HSE06 gives the point defect Zn(Ga) (site 1 of 3) in Ga5InP4As2 [C222] (substituted fraction x = 1/10) (remark: doubtful: it includes the strain energy of another functional's geometry) a ΔE_sub of 1.18 eV.
r²SCAN gives the point defect Mg(In) (next to 2 As and 2 P) in In3PAsSb [P-4m2] (substituted fraction x = 1/12) a ΔE_sub of -0.03 eV.
HSE06 gives Cu substituting for Au (site 1 of 2) in BaLaAu4 [I-4m2] (1 in 20) a ΔE_sub of 0.66 eV.
mBEEF gives O substituting for N (next to 4 Hf, 1 Mo and 1 Ti) in Hf2TiMoN2 [Amm2] (1 in 8) (remark: doubtful: it includes the strain energy of another functional's geometry) a ΔE_sub of -1.15 eV.
r²SCAN gives the point defect Ni(Au) in InAu2 [I4/mmm] (substituted fraction x = 1/18) a ΔE_sub of 0.63 eV.
r²SCAN predicts that the point defect Se(As) in chromium diarsenide [Pnn2] (substituted fraction x = 1/24) has a ΔE_sub of -0.48 eV.
r²SCAN predicts that the point defect Cu(Ru) in B2 ruthenium monosilicide (substituted fraction x = 1/16) has a ΔE_sub of 2.69 eV.
PBEsol predicts that the point defect Nb(Zr) in Pd9Zr2Ge [P4/mmm] (substituted fraction x = 1/4) has a ΔE_sub of 1.82 eV.
BEEF-vdW predicts that the point defect In(Sn) in SnAu2Ba [P6_3/mmc] (substituted fraction x = 1/8) (remark: doubtful: it includes the strain energy of another functional's geometry) has a ΔE_sub of 0.15 eV.
HSE06 predicts that Cd substituting for Na in K3NaCu2As2 [Pm] (1 in 4) (remark: doubtful) has a ΔE_sub of 1.36 eV.
HSE06 predicts that Te substituting for Cl in Rb2GeCl4Br2 [I4/mmm] (1 in 16) (remark: doubtful: it includes the strain energy of another functional's geometry) has a ΔE_sub of 2.63 eV.
PBEsol gives the point defect Si(O) in IrCa4O6 [R-3c] (substituted fraction x = 1/24) a ΔE_sub of 4.88 eV.